Crystal & Space group & Method & Remark & Energy of mixing from Ca and Pb in the Fm-3m structure [meV/atom] \\
\hline
CaPb & P4/mmm & PBEsol & doubtful: the cell and its end members may not have kept one structure & -570.9 \\